Simulation summary

Q: What does PBEsol on rescaled r2SCAN geometries give for (111) cleavage with Mn replacing Ir atoms at the fracture plane in Ir [Fm-3m, cubic] (Mn areal density 3.91 nm⁻², i.e. 1 per 4 in-plane primitive cells, uncharged cell, interlayer spacing 2.22 Å at the cut) (remark: not checked against measurements)?
A: The change in the rigid work of separation per Mn atom (from the pure crystal's) is 0.17 eV, the peak traction (in rigid separation, estimated at r2SCAN's peak opening) is 43.7 GPa and the relative change in the peak traction (from the pure crystal's, estimated at r2SCAN's peak opening) is -2.4 %.